{"compound": "VHfO4", "space_group": "#12", "method": "r2SCAN+U", "remark": "the magnetic order is undecided", "largest atomic moment [μB]": 0.74, "magnetisation [T]": 0.15, "lead of parallel spins over the best other order [meV per magnetic atom]": 0.0}
{"compound": "N-phase sodium niobium oxide", "method": "DFT (r2SCAN)", "electronic permittivity": 4.77, "lowest optical vibration at Γ [cm⁻¹]": 100, "highest vibration at Γ, with the longitudinal shift [cm⁻¹]": 916, "mean frequency of the polar vibrations [cm⁻¹]": 154}